Simulation summary

combined attack of HF and H3O⁺ on a WO2(OH)-OWO2OH cluster representing WO3 with W–O bond rupture in aqueous medium, 3 further explicit waters, etchant at 1 mol/L, its parts already together, a path on which the metal first binds the new group by PBE0-D3(BJ)/SMD//B3LYP-D4 (remark: this method missed its lab check; the change with temperature is unreliable; the metal has fewer neighbors than in many solids, so may react far more easily than its film; the metal may hold too few waters; ωB97M-V's barriers on metals are below measured ones; forms with a further bridge, which can be much lower, were left out) -> log10 of the Eyring rate constant per bond (s⁻¹) at 80 °C and 1 M preassociated etchant 5.9
reaction of OH⁻ with the cyclic SiF2O(SiH2O) cluster in water (strained SiO2 model, breaking the Si–O bond of SiF2-O), 3 further explicit waters, etchant at 1 mol/L, associative path by PBE0-D3(BJ)/SMD//B3LYP-D4 (remark: this method missed its lab check; the change with temperature is unreliable; rough, as its top isn't a saddle) -> log10 of the pseudo-first-order Eyring rate constant per bond in s⁻¹ at 80 °C and 1 mol/L etchant 6.1
the aqueous oxidation of the Ge-Ge bond of GeH2(GeH3)-GeH3 (a cluster model of germanium) by H2O2 with F⁻, 3 further explicit waters, etchant at 1 mol/L, its parts already together, one-step oxidation by PBE0-D3(BJ)/SMD//B3LYP-D4 (remark: this method missed its lab check; the change with temperature is unreliable; ωB97M-V's barriers for Ge and SiGe are far above those from measured etch rates) -> log10 of the Eyring rate constant per bond (s⁻¹) at 80 °C and 1 M preassociated etchant -10.5
Si-Si bond cleavage in SiH2(SiH3)-SiH3 (a cluster model of silicon) by H3PO4 in aqueous solution, 3 further explicit waters, etchant at 1 mol/L, direct path with no adduct by r2SCAN-D4/SMD//B3LYP-D4 (remark: this method missed its lab check; the change with temperature is unreliable) -> log10 of the pseudo-first-order Eyring rate constant per bond in s⁻¹ at 80 °C and 1 mol/L etchant -7.9, log10 of the pseudo-first-order Eyring rate constant per bond in s⁻¹ at 160 °C and 1 mol/L etchant -5.9
Si–Si oxidation by HO2⁻(aq) in silicon modeled as the Si(SiH3)(OH)2-SiH3 cluster, 3 further explicit waters, etchant at 1 mol/L, multistep oxidation by ωB97M-V/C-PCM//B3LYP-D4 (remark: this method missed its lab check; the change with temperature is unreliable) -> log10 of the pseudo-first-order Eyring rate constant per bond in s⁻¹ at 80 °C and 1 mol/L etchant 8.3
oxidation of the Si–Si bond in the silicon cluster model SiH2(OH)–Si(SiH3)3 by aqueous peracetic acid, 3 further explicit waters, etchant at 1 mol/L, multistep oxidation by r2SCAN-D4/SMD//B3LYP-D4 (remark: this method missed its lab check; the change with temperature is unreliable) -> log10 of the pseudo-first-order Eyring rate constant per bond in s⁻¹ at 80 °C and 1 mol/L etchant 3.3
the aqueous cleavage of the Si-O bond of Si(OH)3-OSi(OH)3 (a cluster model of SiO2) by acid hydrolysis with H3O⁺, 1 further explicit water, etchant at 1 mol/L, associative path by r2SCAN-D4/SMD//B3LYP-D4 (remark: this method missed its lab check; the change with temperature is unreliable; with so few waters the separated reactants lie too high, so the etchant seems too reactive) -> log10 of the pseudo-first-order Eyring rate constant per bond in s⁻¹ at 80 °C and 1 mol/L etchant -0.9, log10 of the pseudo-first-order Eyring rate constant per bond in s⁻¹ at 160 °C and 1 mol/L etchant 0.2
aqueous cleavage of the Si-O bond of SiF3-OPO(OH)2 (a cluster model of phosphosilicate glass) by water (helped by H3PO4), 3 further explicit waters, etchant at 1 mol/L, associative path by LC-ωPBE-D3(BJ)/SMD//B3LYP-D4 (remark: this method missed its lab check; the change with temperature is unreliable) -> log10 of the pseudo-first-order Eyring rate constant per bond in s⁻¹ at 80 °C and 1 mol/L etchant 8.5, log10 of the pseudo-first-order Eyring rate constant per bond in s⁻¹ at 160 °C and 1 mol/L etchant 9.1